Crystal & Symmetry & Case & Method & Remark & Result \\
\hline
gaseous ZrCl3(hfac) & - & name: trichloro(hexafluoroacetylacetonato)zirconium & binary-encounter-Bethe (BEB) theory on Hartree-Fock orbitals with an ωB97M-V threshold & not checked against measurements & total ionization cross section at an incident electron energy of 100 eV 25.9 Å²; total ionization cross section at an incident electron energy of 200 eV 22.4 Å²; total ionization cross section at an incident electron energy of 500 eV 14.1 Å²; total ionization cross section at an incident electron energy of 1000 eV 8.83 Å² \\
silicon- and carbon-doped cubic rocksalt AlN (8.33% of cation sites and 8.33% of anion sites, respectively) & - & cell and ions relaxed to zero stress, single Al₄₄Si₄C₄N₄₄ SQS cell & r²SCAN+rVV10 & - & average Bader charge of Al 2.54 e; average Bader charge of Si 3.08 e; average Bader charge of N -2.54 e; average Bader charge of C -3.14 e \\
monoclinic HfO₂ & P2₁/c & Nb_{Hf}–Sn_{Hf} pair, charge 0, spin 1/2, about C1 symmetry, nucleus: Sn with 7 O at 2.03 to 2.36 Å, part of the defect, 3.4 Å from the atom with the most spin & r²SCAN on HSE06 geometries & the isotropic part lacks core polarization & a_iso(¹¹⁹Sn) -2160 MHz; anisotropic ¹¹⁹Sn hyperfine coupling constant b (A∥ = a + 2b) -9.62 MHz \\
4H-SiC & - & Ru_{Si} center, 4H polytype, charge +1, spin 1/2, on the hexagonal site of Si, about C1 symmetry, nucleus: Ru with 4 C at 1.95 to 1.97 Å, part of the defect and with the most spin & HSE06 & not checked against measurements; sensitive to the k-mesh; rough, as it's sensitive to the k-mesh; the sign means little, as η is near 1 & ¹⁰¹Ru NQCC (eQV_zz/h) -154 MHz; quadrupolar asymmetry parameter η_Q 0.91 \\